First-principles data

compound	space group	case	expt.	theory	result
Ag1 Cd3(110) surface	Pm3̄m, #221	-	-	r2SCAN	surface energy 0.6 J/m2
Bi17 Te2	R3̄m, #166	-	-	r²SCAN+rVV10	magnetic moment 0.0 μB/atom
BeVF4	Cmcm	-	-	r²SCAN+rVV10, with HSE06's ε∞	highest vibration at Γ, with the longitudinal shift 985 cm⁻¹; total width of the hyperbolic ranges 461 cm⁻¹
Nb4 Pb1 Zr2	I4/mmm, #139	-	-	r2SCAN	volume 20 Å³/atom
Hf1 Pd6 Y1	Fm3̄m, #225	spin-orbit: if heavy	-	the Boltzmann equation for a metal (r²SCAN, scaled by Ziman's formula, with PBEsol's spin-orbit correction)	phonon-limited resistivity at 77 K by Ziman's formula in r2SCAN, with any correction for spin-orbit coupling 0.91 μΩ cm
LiMgSb	P4/nmm	-	-	r²SCAN+rVV10	bulk modulus 30 GPa
AlB2-type MgB2	P6/mmm	wavelength: 633, thickness: 10	-	r2SCAN	least plasma energy over polarisations 6.74 eV; ratio of the second-greatest to the greatest of the three principal plasma energies 1; reflectance at 633 nm 69 %; plasmonic quality −ε1/ε2 at 633 nm 1.34; lightness L* 78; redness a* 6
Cs2 Cu1 S1 Te3 V1	P1̄, #2	-	-	HSE06	calculated least direct gap 1.74 eV; calculated band gap with spin-orbit coupling 1.50 eV
ordered WSe₁.₂₅S₀.₇₅	R3m, #160	-	-	r²SCAN+rVV10	volume 20 Å³/atom
Pa2 Ru4 Sn1 Zn1	P4/mmm, #123	-	-	r2SCAN	bulk modulus 187 GPa
Al1 Pt1 Sc1	Pnma, #62	-	-	r2SCAN	shear modulus 37 GPa; Young's modulus 101 GPa
Hg1 Li2 Mg1 P2	I4̄2d, #122	-	-	r2SCAN	volume 18 Å³/atom
Ag2Cr3Hf4Si3O24	C2	-	-	r2SCAN	bulk modulus 83 GPa
Ag1 As1 Se2	R3̄, #148	-	Ag1 As1 Se2 (phase not stated): formation enthalpy = -54.4 kJ/mol (298 K, EMF)	r²SCAN+rVV10	formation energy -0.1 eV/atom
Rh2 W1	Cmcm, #63	-	-	r2SCAN	shear modulus 149 GPa; Young's modulus 385 GPa
ordered Hf₀.₂₅Ti₀.₇₅O₂	P1̄, #2	-	-	r2SCAN	volume 10 Å³/atom